DFT results

Within a learned potential, Sb24Se36.4Si11Te28.6 glass is found to have a mass per unit volume of 4.832 g/cc and an atomic density (N) of 29.831 atoms/nm³.
Si0.63La0.2Ca0.17OxNy glass (N/(N+O) = 0.55) was studied in r²SCAN+rVV10 (remark: a learned potential made the glass), where its density (d) equals 3.799 g/cc, its Young's modulus E equals 115.253 GPa, its mean number of nearest neighbours around a cation equals 4.961, its average bond length equals 2.121 Å and its per-atom formation energy equals -2.154 eV atom⁻¹.
Within r²SCAN+rVV10, Ge40S29Te31 glass (remark: a learned potential made the glass) is found to have a density (d) of 4.435 g/cc, a Young's modulus E of 25.456 GPa, a mean coordination number ⟨r⟩ of 2.813, an average bond length of 2.479 Å and a per-atom formation energy of -0.085 eV atom⁻¹.
Within r²SCAN+rVV10, amorphous La49Al28Zr23 oxide (remark: a learned potential made the glass) is found to have a density (d) of 5.415 g/cc, a Young's modulus E of 98.151 GPa, a mean number of nearest neighbours around a cation of 6.043, an average bond length of 2.268 Å and a per-atom formation energy of -3.603 eV atom⁻¹.